At the PBE level, Sb substituting for Zn in ZnGa2Se4 (space group I-4) (under +3% of biaxial strain in the (001) plane, 1 in 5) (remark: doubtful) shows a substitution energy of 2.55 eV.

At the SevenNet-0 (machine-learned potential) level, In substituting for Si in willemite-II Si3N4 (space group I-43d) (1 in 12) shows a substitution energy of 4.40 eV.

According to PW91, a Mg_In center (site 2 of 2) in GaIn2P3 (space group P3m1) (1 out of 8) (remark: doubtful: it includes the strain energy of another functional's geometry) has a substitution energy of 0.08 eV.

At the PBE+D3(BJ) level, an O_Cl center (site 2 of 4) in SbI3Cl8 (space group P-1) (1 out of 24) shows a substitution energy of 0.97 eV.

At the PBE+D3(BJ) level, an As_S center (next to 3 Zr) in TiZrS4 (space group P-3m1) (1 out of 16) shows a substitution energy of 2.51 eV.

According to LDA, a Sc_Zr center in PbFCl-type ZrOS (1 out of 8) (remark: doubtful: it includes the strain energy of another functional's geometry) has a substitution energy of 0.97 eV.

At the PBEsol level, F substituting for O in a sheet of YOI (1 in 8) shows a substitution energy of 1.80 eV.

At the PBE level, Ni substituting for Ti in cubic SrTiO3 (space group Pm-3m) (1 in 8) (remark: doubtful: it includes the strain energy of another functional's geometry) shows a substitution energy of 8.16 eV.

According to PET-MAD-S 1.6 (machine-learned potential), a P_C center in alpha-Nb2C (space group Pnma) (1 out of 8) has a substitution energy of 0.51 eV.

According to PBE, Bi substituting for Pb in SrPbNb2O6 (space group P4/mmm) (1 in 4) has a substitution energy of 2.04 eV.

According to PBEsol, a Zr_Lu center in rocksalt LuSe (1 out of 16) (remark: doubtful: it includes the strain energy of another functional's geometry) has a substitution energy of 0.91 eV.

According to PBE, an As_C center in Si2GeC (space group P63mc) (1 out of 8) has a substitution energy of -0.54 eV.